Computed values

crystal  system  functional  remark  result
Ga-Zn-O in the amorphous phase (Ga:Zn at. ratio 5:1)  O atom (bonded to 3 Ga; 3.49 Å from the defect) at interstitial H (charge -1; as a hydroxyl; nearest metals Zn at 2.5 Å, Ga at 2.5 Å, Ga at 2.5 Å, Ga at 2.6 Å and Ga at 2.8 Å)  HSE06 on r2SCAN geometries  such values missed their lab check; a learned potential made the glass; metals trap two of the electrons; includes a lasting rearrangement of the glass  quadrupole coupling C_Q of ¹⁷O 4.47 MHz
isolated slab with 6 metal-atom layers built from bulk P21/c Hf<sub>0.5</sub>Zr<sub>0.5</sub>O<sub>2</sub> in the (010) orientation  Hf/Zr/Hf/Zr plane sequence, 2 O replaced per side per 27 Å² cell, with 2 F for every O removed  PBEsol on r2SCAN+rVV10 geometries  not checked against measurements  magnitude of the difference between its faces' vacuum levels 0.74 eV
SiH<sub>3</sub>CH<sub>3</sub> on TaSi<sub>2</sub>(10-12) with Si termination and an Br precoverage of 7.9 per nm²  cell cross-section 1.53 nm^2  rev-vdW-DF2  this method missed its lab check on clean surfaces; the surface itself rearranges; an adsorbed state may be short-lived; the layer has a lower arrangement that the search missed; may include a further rebuilding of the surface  adsorption energy (negative if bound) -0.27 eV
first transition state in the aqueous cleavage of the Si-O bond of SiF3-OSn(OH)3 (a cluster model of a silicate of Sn) by HF  3 further explicit waters, etchant at 1 mol/L, associative path; at this point: Si-F forms and H transfer  B3LYP-D4/C-PCM  -  Si-O distance (bond to the leaving group) 1.583 Å; magnitude of the imaginary frequency 172 cm-1; Si-F distance (forming bond) 2.285 Å; angle between the forming bond and the bond to the leaving group 85 degrees